First-principles data

When BeHg3S2Se2 (space group Fmm2, no. 42) ((001) in-plane biaxial strain of -1%) is calculated with DFT (PBEsol), the energy relative to the unstrained structure is 0.912 meV per atom and the average in-plane normal stress (+ tensile, − compressive) is -0.629 GPa. We ran hybrid DFT (HSE06) on Sb3GaN2As2 (space group Cmm2) and found that its formation enthalpy is 0.49 eV atom⁻¹. We ran DFT (PBEsol) on NaAcSbH (space group P-6m2, no. 187) (remark: without LO-TO splitting) and found that its highest phonon wavenumber at q = 0 (without LO–TO splitting) is 872 cm⁻¹. We ran DFT (LDA) on ZrSi2 (space group Cmcm) and found that its mean density of states in a window of roughly ±0.2 eV centred on E_F is 0.223 states/eV per atom. We ran DFT (PBEsol) on pyroxene-type BiGaO3 (-1.2% axial strain in the [001] direction) and found that its mean atomic volume is 13.7 A^3/atom. We ran DFT (PBEsol) on FeAlF5 (iron aluminum fluoride) (space group Immm, no. 71) and found that its maximum local spin moment is 3.447 μB. When the Sc-Pt-Zn compound Sc3Pt2Zn (space group P4/mmm, no. 123) is calculated with MACE-MPA-0 (machine-learned potential), the elastic tensor component C44 is 55.76 GPa, the Poisson's ratio (Voigt–Reuss–Hill average) is 0.314, the longitudinal sound velocity v_l (polycrystalline) is 4.284 km s⁻¹, the speed of sound (shear waves, polycrystal) is 2.230 km s⁻¹ and the Θ_D (elastic) is 283.1 K. We ran DFT (PBEsol) on alpha-AlAsO4 and found that its ε_s is 5.3. We ran DFT (r2SCAN) on Cs2NaIrCl6 (cesium sodium iridium chloride) (space group Fm-3m, no. 225) and found that its conduction-band effective mass is 0.71 m_e. When HfSeS (space group P-3m1, no. 164) (superlattice with 4/4 periodicity) is calculated with PET-OMAD-S+D3(BJ) (machine-learned potential), the mean atomic volume is 21.3 A^3/atom. When spinel MgV2O4 is calculated with hybrid DFT (HSE06) (remark: not the ground state; doubtful: the run may have ended in a false, metastable or unconverged electronic or spin state), the calculated energy band gap is 0.00 eV. When the Mn-Ni-Pt compound Mn2NiPt9 (space group P-3m1, no. 164) is calculated with AM05, the mean density of states in a window of roughly ±0.4 eV centred on E_F is 1.105 states/eV per atom, the spin polarization near the Fermi level is 1.30 % and the maximum local spin moment is 3.645 μB. We ran AM05 on ordered Ba0.25Sr0.5Ca0.25Se0.5S0.5 (space group P2/m, no. 10) (remark: doubtful) and found that its conduction-band effective mass is 0.40 m_e. When In3Al2AsN2P2 (space group Cm, no. 8) is calculated with DFT (PBEsol), the lattice constant a is 19.78 Å, the lattice parameter b is 3.728 Å, the c-axis lattice parameter is 5.339 Å, the crystallographic density D_x is 4.907 g/cm³, the mean nearest-neighbour (NN) spacing is 2.156 Å and the β angle of the conventional unit cell is 104.5 deg. We ran DFT (r2SCAN) on the In-Bi-Pt compound In6BiPt3 (space group Cm, no. 8) and found that its mean density of states in a window of roughly ±0.4 eV centred on E_F is 0.334 states/eV per atom and its max. Γ phonon freq. (computed cell) is 207.0 cm⁻¹. We ran MACE-MPA-0+D3(BJ) (machine-learned potential) on C5N4 (space group R3c, no. 161) (under an applied pressure of 0.5 GPa) and found that its lowest zone-centre optic mode frequency (negative when imaginary) is 66.06 cm⁻¹. We ran hybrid DFT (HSE06) on CaBeAsH (space group P3m1, no. 156) (lattice fixed to that of SrBeAsH) and found that its calculated min. direct gap is 3.124 eV. When Ca2ZnO3 (space group P-3m1) is calculated with DFT (PBEsol), the conduction-band effective mass is 0.38 m_e. When SeO2 (space group Pmc21) (+3% uniaxial strain along [010], other dimensions held) is calculated with r2SCAN+D3(BJ) (remark: without LO-TO splitting), the highest phonon wavenumber at q = 0 (without LO–TO splitting) is 933 cm⁻¹. When thortveitite-type Sc2Ge2O7 ((100) in-plane biaxial strain of -0.75%) is calculated with rigid-ion Morse (force field), the energy relative to the unstrained structure is 1.161 meV per atom and the average in-plane normal stress (+ tensile, − compressive) is -1.996 GPa. We ran DFT (r2SCAN) on the In-La-Y compound In4LaY (space group F-43m, no. 216) and found that its formation enthalpy is -0.55 eV atom⁻¹. We ran DFT (r2SCAN) on CaCdCu4O6 (calcium cadmium copper oxide) (space group Pmm2, no. 25) (remark: without LO-TO splitting) and found that its highest phonon wavenumber at q = 0 (without LO–TO splitting) is 614 cm⁻¹. We ran DFT (PBEsol) on ordered W0.5Mo0.5N (space group Amm2, no. 38) and found that its Θ_D (elastic) is 580.1 K. When ordered Mg0.5Zn0.5O (space group P3m1, no. 156) ((0001) in-plane biaxial strain of +1%) is calculated with DFT (r2SCAN), the lattice constant a is 3.292 Å, the c-axis lattice parameter is 10.16 Å, the crystallographic density D_x is 4.238 g/cm³, the mean nearest-neighbour (NN) spacing is 1.979 Å, the d_min(O–first shell) is 1.968 Å and the largest O–ligand distance in the first coordination shell is 2.002 Å. We ran DFT (r2SCAN) on HfAl2Si (hafnium aluminum silicide) (space group Cmcm, no. 63) and found that its crystallographic density D_x is 6.626 g/cm³, its mean nearest-neighbour (NN) spacing is 2.595 Å, its lattice constant a is 3.751 Å, its lattice parameter b is 9.377 Å, its c-axis lattice parameter is 7.426 Å and its mean distance between the hafnium site and the 13 closest atoms is 2.970 Å. We ran DFT (PBEsol) on ordered In0.6Al0.4As0.6Sb0.4 (space group R3m, no. 160) and found that its Voigt–Reuss–Hill shear modulus is 25.92 GPa, its Hill Young's modulus E_H is 67.03 GPa, its elastic tensor component C11 is 92.09 GPa, its elastic tensor component C12 is 37.49 GPa, its elastic tensor component C13 is 30.89 GPa and its elastic tensor component C33 is 103.2 GPa. We ran rVV10 on GeO (space group P2_1/m, no. 11) and found that its calculated energy band gap is 1.86 eV. We ran DFT (PBEsol) on Y2SnN2 (yttrium tin nitride) (space group I4/mmm, no. 139) and found that its mean atomic volume is 16.8 A^3/atom. We ran SevenNet-l3i5 (machine-learned potential) on the Zr-Ir-Cu-Al compound ZrIrCuAl (space group F-43m, no. 216) and found that its lowest zone-centre optic mode frequency (negative when imaginary) is 67.19 cm⁻¹. When KNa2BP2 (space group I4/mmm, no. 139) is calculated with PET-OMat-S (machine-learned potential), the lowest zone-centre optic mode frequency (negative when imaginary) is 50.48 cm⁻¹. When the Ni-Cu compound NiCu4 (space group I4/m, no. 87) ((001)-plane biaxial strain: +2.4%, cell clamped out of plane) is calculated with r2SCAN+rVV10, the mean density of states in a window of roughly ±0.2 eV centred on E_F is 0.425 states/eV per atom, the energy relative to the unstrained structure is 14.37 meV per atom and the average in-plane normal stress (+ tensile, − compressive) is 8.169 GPa. When Hf2Ir2BiSb (hafnium iridium bismuth antimonide) (space group P-4m2, no. 115) is calculated with DFT (PBEsol), the mean atomic volume is 21.1 A^3/atom.